Calculations on InIrZrMg [F4̄3m] (biaxially strained by +1.5% in the (001) plane) with DFT (r2SCAN) yield a minimum optical phonon frequency ω_min at the Γ point (imaginary modes negative) of 124.6 cm⁻¹.

With PET-OMat-S (machine-learned potential), we obtain for Al₅CoMo [P4/mmm] a minimum optical phonon frequency ω_min at the Γ point (imaginary modes negative) of 166.7 cm⁻¹.

Calculations on NbMo7 [P4/mmm] with DFT-PBEsol yield a minimum optical phonon frequency ω_min at the Γ point (imaginary modes negative) of 149.2 cm⁻¹.

With PET-MAD-S 1.6 (machine-learned potential), we obtain for Au₂Ca₂AsP [P3m1] ([0001]–[112̄0] shear strain: +3.6%) (remark: doubtful) a minimum optical phonon frequency ω_min at the Γ point (imaginary modes negative) of 37.77 cm⁻¹.

Calculations on CsLiMnTe2 [I-4m2] (+1.6% biaxial strain in the (001) plane) with DFT (r2SCAN) (remark: not the ground state) yield a minimum optical phonon frequency ω_min at the Γ point (imaginary modes negative) of 47.63 cm⁻¹.

Calculations on In₂GeTe [I4̄2d] (biaxially strained by -1.6% in the (001) plane) with DFT-PBEsol yield a minimum optical phonon frequency ω_min at the Γ point (imaginary modes negative) of 35.46 cm⁻¹.

With MACE-MPA-0 (machine-learned potential), we obtain for SnAu [P6/mmm] (remark: doubtful: it relaxed to a cell whose proportions differ from the given one's by over 8%) a minimum optical phonon frequency ω_min at the Γ point (imaginary modes negative) of -30.98 cm⁻¹.

Calculations on RuAl2 [I4/mmm] with DFT-PBEsol yield a minimum optical phonon frequency ω_min at the Γ point (imaginary modes negative) of 251.5 cm⁻¹.

With HISS, we obtain for PbSi₃CGe₃ [Amm2] a minimum optical phonon frequency ω_min at the Γ point (imaginary modes negative) of 55.70 cm⁻¹.

Calculations on AlGaCaSe₂S₂ [P2₁] (biaxially strained by -0.8% in the (010) plane) with DFT (r2SCAN) yield a minimum optical phonon frequency ω_min at the Γ point (imaginary modes negative) of 29.43 cm⁻¹, a mean electronic dielectric constant ε∞ of 5.041 and a n∞ (orientational average) of 2.245.

Calculations on Ba3Zn3SbAs2H3 [R3] with HSEsol yield a minimum optical phonon frequency ω_min at the Γ point (imaginary modes negative) of 75.37 cm⁻¹.

With DFT-PBEsol, we obtain for Ag₃HF₂ [P3̄m1] a minimum optical phonon frequency ω_min at the Γ point (imaginary modes negative) of 37.91 cm⁻¹.

Calculations on SnHfO₄ [I4̄m2] (biaxially strained by +0.8% in the (110) plane) with DFT-PBEsol yield a minimum optical phonon frequency ω_min at the Γ point (imaginary modes negative) of 124.6 cm⁻¹, an orientation-averaged phonon thermal conductivity at room temperature of 18.57 W/(m·K), a basal-plane (⊥ c) lattice thermal conductivity at room temperature of 22.61 W/(m·K), a c-axis component of the lattice thermal conductivity tensor at room temperature of 10.49 W/(m·K) and an average lattice thermal conductivity of the isotopically pure crystal at room temperature of 18.80 W/(m·K).

Calculations on Al₃InP₂As₂ [R3m] (pressure: 4 GPa) with DFT-PBEsol yield a minimum optical phonon frequency ω_min at the Γ point (imaginary modes negative) of 45.51 cm⁻¹, a mean electronic dielectric constant ε∞ of 9.321, a n∞ (orientational average) of 3.053 and a double refraction (ne − no) of 0.028.

Calculations on TaZrHf₂Si₂ [Fmm2] with PET-OMAD-S (machine-learned potential) yield a minimum optical phonon frequency ω_min at the Γ point (imaginary modes negative) of 99.76 cm⁻¹.

With DFT (r2SCAN), we obtain for Al₂TeSe₄ [I4/m] a minimum optical phonon frequency ω_min at the Γ point (imaginary modes negative) of 90.32 cm⁻¹, a mean electronic dielectric constant ε∞ of 7.581, a n∞ (orientational average) of 2.753 and a double refraction (ne − no) of -0.616.